Task: estimate the binary-encounter-Bethe (BEB) theory on G0W0 levels//ωB97X-D3(BJ) result for gaseous Rh(PF3)3 (name: tris(trifluorophosphine)rhodium) (remark: not checked against measurements).
Answer: total electron-impact ionization cross section at 70 eV 22.9 Å², total electron-impact ionization cross section at 100 eV 23.9 Å², total electron-impact ionization cross section at 200 eV 21.3 Å², total electron-impact ionization cross section at 500 eV 13.7 Å² and total electron-impact ionization cross section at 1000 eV 8.67 Å²